Calculated properties

- V2HfTa2C5 (Immm, orthorhombic), +1.6% biaxial strain in (010), no Poisson relaxation: DFT (PBE) (remark: doubtful: the k-mesh, or the interpolation on it, may be too coarse) density of states within about 0.2 eV of the Fermi level 0.390 states/eV per atom
- 2H-Ag: PBE+D3(BJ) density of states within about 0.2 eV of the Fermi level 0.290 states/eV per atom, mean Fermi velocity 12.50 10⁵ m/s
- SbGa3P4 (R3m): LAK density of states within about 0.2 eV of the Fermi level 0.275 states/eV per atom
- TiNbAlC (P-6m2, hexagonal): DFT (PBEsol) density of states within about 0.2 eV of the Fermi level 0.342 states/eV per atom